Q: What does harmonic transition-state theory on optB88-vdW//rev-vdW-DF2 give for the reaction CH2C(O)CHCHCH* + O* → CH2C(O)CHCCH* + OH* on Mo(110) (remark: the same calculation in rev-vdW-DF2 missed its lab check on barriers)?
A: The log10 of the forward rate constant in s⁻¹ (200 °C, per site at unit coverages) is -3.6, the log10 of the forward rate constant in s⁻¹ (300 °C, per site at unit coverages) is -0.6, the log10 of the forward rate constant in s⁻¹ (400 °C, per site at unit coverages) is 1.5 and the log10 of the backward rate constant in s⁻¹ (300 °C, per site at unit coverages) is 5.2.

Q: What does harmonic transition-state theory on r²SCAN+rVV10//rev-vdW-DF2 give for the reaction CH3CH2CH3* → CH3CH2CH2* + H* on Sc/Si-terminated ScSi(010) (axes c < a < b) (remark: the same calculation in rev-vdW-DF2 missed its lab check on barriers; the program warned about an electronic state)?
A: The log10 of the forward rate constant in s⁻¹ (200 °C) is 1.2, the log10 of the forward rate constant in s⁻¹ (300 °C) is 3.2, the log10 of the forward rate constant in s⁻¹ (400 °C) is 4.6, the log10 of the backward rate constant in s⁻¹ (300 °C, per site at unit coverages) is 2.0 and the log10 of the reaction probability per collision from the gas (300 °C) is -8.4.

Task: estimate the harmonic transition-state theory on rev-vdW-DF2 result for the surface reaction CCCHO* + O* ⟶ CCCO* + OH* on the Cu(111) slab (remark: this method missed its lab check on barriers).
Answer: log10 of the forward rate constant in s⁻¹ (200 °C, per site at unit coverages) 5.5, log10 of the forward rate constant in s⁻¹ (300 °C, per site at unit coverages) 6.8, log10 of the forward rate constant in s⁻¹ (400 °C, per site at unit coverages) 7.8 and log10 of the backward rate constant in s⁻¹ (300 °C, per site at unit coverages) 3.4

Task: estimate the harmonic transition-state theory on r²SCAN+rVV10//rev-vdW-DF2 result for the reaction Si2Cl6* → 2 SiCl3* on Ni-terminated δ-Ni2Si(100) (axes b < a < c) (remark: the same calculation in rev-vdW-DF2 missed its lab check on barriers; only an estimate, as no saddle converged).
Answer: log10 of the forward rate constant in s⁻¹ (200 °C) 8.5, log10 of the forward rate constant in s⁻¹ (300 °C) 9.3, log10 of the forward rate constant in s⁻¹ (400 °C) 9.8, log10 of the backward rate constant in s⁻¹ (300 °C, per site at unit coverages) -10.2 and log10 of the reaction probability per collision from the gas (300 °C) 0.0

Q: What does harmonic transition-state theory on r²SCAN+rVV10//rev-vdW-DF2 give for the reaction MoO2I* → MoOI* + O* on Si-terminated hexagonal MoSi2(10-11) (remark: the same calculation in rev-vdW-DF2 missed its lab check on barriers; no saddle, as the path falls straight to the products)?
A: The log10 of the forward rate constant in s⁻¹ (200 °C) is 2.6, the log10 of the forward rate constant in s⁻¹ (300 °C) is 4.3, the log10 of the forward rate constant in s⁻¹ (400 °C) is 5.6 and the log10 of the backward rate constant in s⁻¹ (300 °C, per site at unit coverages) is 4.0.

Q: What does harmonic transition-state theory on r²SCAN+rVV10//rev-vdW-DF2 give for the reaction Sc(cyclo[CCHCHCHCH])(Cp)* → Sc(Cp)* + cyclo[CCHCHCHCH]* on Al/Sc-terminated Al3Sc(111) (remark: the same calculation in rev-vdW-DF2 missed its lab check on barriers; DFT didn't follow the whole path)?
A: The log10 of the forward rate constant in s⁻¹ (200 °C) is 0.7, the log10 of the forward rate constant in s⁻¹ (300 °C) is 2.8, the log10 of the forward rate constant in s⁻¹ (400 °C) is 4.3 and the log10 of the backward rate constant in s⁻¹ (300 °C, per site at unit coverages) is 7.0.

Q: What does harmonic transition-state theory on RPBE//rev-vdW-DF2 give for the reaction NH2* → NH* + H* on Al/Rh-terminated RhAl(110)?
A: The log10 of the forward rate constant in s⁻¹ (200 °C) is 3.8, the log10 of the forward rate constant in s⁻¹ (300 °C) is 5.5, the log10 of the forward rate constant in s⁻¹ (400 °C) is 6.6 and the log10 of the backward rate constant in s⁻¹ (300 °C, per site at unit coverages) is 3.0.

Task: estimate the harmonic transition-state theory on optB88-vdW//rev-vdW-DF2 result for the ligand dissociation step Ir(hfac)(CO)(a) → Ir(CO)(a) + hfac(a) at the (211) face of Ir (hfac: hexafluoroacetylacetonate) (remark: the same calculation in rev-vdW-DF2 missed its lab check on barriers; no saddle was found on the path).
Answer: log10 of the forward rate constant in s⁻¹ (200 °C) 11.9, log10 of the forward rate constant in s⁻¹ (300 °C) 12.4, log10 of the forward rate constant in s⁻¹ (400 °C) 12.7 and log10 of the backward rate constant in s⁻¹ (300 °C, per site at unit coverages) 9.0